Simulation summary

Formula	Space group	Case	Theory	Remark	Volume per atom [Å3/atom]
In5Al2PAs6	Imm2	-1.5% biaxial strain in the (001) plane	PET-OMat-S+D3(BJ) (machine-learned potential)	-	26.0
WMo3S8	Cm	+0.5% uniaxial strain along [001]	GFN1-xTB (tight binding)	doubtful: it relaxed to a cell whose proportions differ from the given one's by over 8%	17.5